First-principles data

HSE06 on r2SCAN geometries run on low-density amorphous structure of InGaZnO4 at 4.75 grams per cubic centimetre, Ga atom (neighbours O at 1.84, 1.87 and 1.87 Å; H at 1.62 Å; nearest metal Zn at 3.16 Å; 1.62 Å from the defect) at an O vacancy holding two H (charge 0; as two H on metals; the missing O was bonded to 2 In, 1 Ga and 1 Zn; nearest metals In at 2.0 Å, Ga at 2.3 Å, In at 2.5 Å, Zn at 2.5 Å and Zn at 3.4 Å) (remark: such values missed their lab check; a learned potential made the glass; the sign means little, as η is near 1) finished: nuclear quadrupole coupling constant C_Q of ⁷¹Ga = 10.6 MHz, asymmetry ηQ of the quadrupole coupling tensor = 0.90
HSE06 on r2SCAN geometries run on amorphous InGaZnO_x (In/Ga/Zn molar ratio 1/3/2), Ga atom (bonded to 4 O; 3.56 Å from the defect) at an O vacancy (charge 0; the missing O was bonded to 1 In, 1 Ga and 1 Zn; nearest metals Zn at 1.7 Å, In at 2.0 Å, Ga at 2.6 Å, Zn at 3.2 Å and Ga at 3.6 Å) (remark: such values missed their lab check; a learned potential made the glass) finished: nuclear quadrupole coupling constant C_Q of ⁷¹Ga = 15.9 MHz
HSE06 on r2SCAN geometries run on amorphous indium-gallium oxide (1:1 In:Ga), Ga atom (bonded to 6 O; 3.75 Å from the defect) at an O vacancy holding one H (charge +1; as H on metal; the missing O was bonded to 3 In and 1 Ga; nearest metals Ga at 1.8 Å, In at 2.3 Å, In at 2.4 Å, Ga at 3.2 Å and In at 3.3 Å) (remark: such values missed their lab check; a learned potential made the glass) finished: nuclear quadrupole coupling constant C_Q of ⁷¹Ga = -15.8 MHz
LAK on r2SCAN geometries run on amorphous InGaZnO_x (In/Ga/Zn molar ratio 2/1/3), Ga atom (bonded to 5 O; 3.00 Å from the defect) at interstitial H (charge -1; as a hydroxyl; nearest metals Zn at 2.4 Å, Ga at 2.5 Å, In at 2.7 Å, In at 2.7 Å and In at 2.7 Å) (remark: such values missed their lab check; a learned potential made the glass; metals trap two of the electrons, and in HSE06 such forms are almost never as stable as charge +1; includes a lasting rearrangement of the glass) finished: nuclear quadrupole coupling constant C_Q of ⁷¹Ga = -15.5 MHz
LAK on r2SCAN geometries run on amorphous Ga2O3, Ga atom (bonded to 6 O; to 4 O without the defect; 3.55 Å from the defect) at an O vacancy holding one H (charge +1; as H on metal; the missing O was bonded to 3 Ga; nearest metals Ga at 1.7 Å, Ga at 1.8 Å, Ga at 2.4 Å, Ga at 3.0 Å and Ga at 3.1 Å) (remark: such values missed their lab check; a learned potential made the glass; includes a lasting rearrangement of the glass) finished: nuclear quadrupole coupling constant C_Q of ⁷¹Ga = -13.4 MHz
HSE06 on r2SCAN geometries run on amorphous InGaZnO_x (In/Ga/Zn molar ratio 1/2/1), Ga atom (bonded to 4 O; 3.46 Å from the defect) at an O vacancy holding two H (charge 0; as two H on metals; the missing O was bonded to 1 In, 2 Ga and 1 Zn; nearest metals Ga at 1.8 Å, Ga at 2.1 Å, In at 2.1 Å, Zn at 2.6 Å and Zn at 3.6 Å) (remark: such values missed their lab check; a learned potential made the glass) finished: nuclear quadrupole coupling constant C_Q of ⁷¹Ga = -23.8 MHz
r2SCAN run on amorphous indium-gallium oxide (1:5 In:Ga), Ga atom (bonded to 4 O; 3.62 Å from the defect) at an O vacancy holding one H (charge -1; as H on metal; the missing O was bonded to 1 In and 2 Ga; nearest metals Ga at 1.9 Å, In at 2.0 Å, Ga at 2.4 Å, Ga at 3.4 Å and Ga at 3.6 Å) (remark: such values missed their lab check; a learned potential made the glass; metals trap two of the electrons, and in HSE06 such forms are almost never as stable as charge +1; the sign means little, as η is near 1) finished: nuclear quadrupole coupling constant C_Q of ⁷¹Ga = 18.8 MHz, asymmetry ηQ of the quadrupole coupling tensor = 0.99
LAK on r2SCAN geometries run on amorphous InGaZnO_x (In/Ga/Zn molar ratio 1/4/1), Ga atom (neighbours O at 1.84, 1.93, 1.96 and 2.08 Å; H at 1.60 Å; nearest metal Ga at 2.86 Å; 1.6 Å from the defect) at interstitial H (charge -1; as H on metal; nearest metals Ga at 1.6 Å, Ga at 1.7 Å, Ga at 2.9 Å, Ga at 3.1 Å and Ga at 3.2 Å) (remark: such values missed their lab check; a learned potential made the glass; usually not the lowest form at this charge) finished: nuclear quadrupole coupling constant C_Q of ⁷¹Ga = -15.9 MHz, asymmetry ηQ of the quadrupole coupling tensor = 0.19